Computed values

1. Ta₈NbV₅ [Pm, No. 6]: DFT-PBEsol mean interatomic distance between niobium and its 8 nearest neighbouring atoms 2.770 Å, mean interatomic distance between vanadium and its 8 nearest neighbouring atoms 2.724 Å
2. Nb₃V₂W₃ [Cmmm, No. 65]: DFT-r2SCAN mean interatomic distance between niobium and its 8 nearest neighbouring atoms 2.761 Å
3. Zr₄Ta₂NbVGe₄ [C2/m, No. 12]: DFT-r2SCAN mean interatomic distance between niobium and its 8 nearest neighbouring atoms 2.737 Å, mean interatomic distance between vanadium and its 8 nearest neighbouring atoms 2.708 Å
4. Nb₂V₃W₃ [Cmmm, No. 65]: DFT-r2SCAN mean interatomic distance between niobium and its 8 nearest neighbouring atoms 2.717 Å